* Ca1 Cu1 Li1 S4 Si1 (space group P3₁, #144): r²SCAN, for one domain at 0 K absolute c-axis piezoelectric strain coefficient d_33 7.2 pC/N
* ordered In₂Al₂Sn₀.₅Si₀.₅Te₄ (space group P-4, #81): r²SCAN+rVV10 incompressibility 33 GPa
* Rb4Pd2PoSe2S (space group Pmm2): vdW-DF3-opt2 energy above the convex hull of competing phases 29 meV/atom
* Cl1 F19 Ge1 In3 P3 (space group P1, #1): r²SCAN magnetic moment per atom 0.00 μB per atom
* LiBe11NbO13 (space group P3m1): r²SCAN mass per unit volume 3.56 g/cm3, energy above the convex hull of competing phases 33 meV/atom, crystal binding energy relative to isolated atoms 6.22 eV/atom
* CaRhIr (space group P4122): r²SCAN shear modulus G 61 GPa, Young's modulus 162 GPa
* Al6 Ge2 Ru1 (space group P-62m, #189): r²SCAN mean atomic volume 16.4 Å3/atom
* Au1 Na2 P1 (space group Cmcm, #63), temperature: 600, bands: hse06, carriers: electrons, doping: 19: AMSET without the carriers' screening of phonons (r²SCAN's bands fitted to HSE06's, with spin-orbit coupling) μ_n at 600 K from AMSET 83 cm2/V·s, AMSET electron mobility along the second-best axis at 600 K 28 cm2/V·s, POP share of the total electron scattering rate at 600 K (pure crystal) 97 %, electron POP scattering rate at 600 K (undoped crystal) 101.6 per ps, electron drift mobility μ computed using AMSET at a carrier density of 10¹⁹ cm⁻³ and 600 K 74 cm2/V·s, electrical conductivity σ calculated with AMSET for 10¹⁹ cm⁻³ electron doping at 600 K 118 S/cm
* arsenic(III) telluride (space group P6₃/mmc, #194), spin-restricted: rev-vdW-DF2 ΔE_f 0.01 eV/atom [experimental value: As2Te3 (C2/m): formation enthalpy -9 kcal/mol, or -0.0781 eV/atom (298 K)]
* Ba4 La1 O5 (space group I4, #79): r²SCAN mean atomic volume 20.3 Å3/atom
* Ca2 Mo1 O5 (space group C2, #5), (110) facet: r²SCAN (remark: may be polar) specific surface energy 0.62 J/m^2
* Ca2 Cu1 O6 W1 (space group P-1, #2): r²SCANh largest atomic magnetic moment 0.73 μB, spontaneous magnetization 0.00 T, min(E_non-FM) − E_FM -10 meV per magnetic atom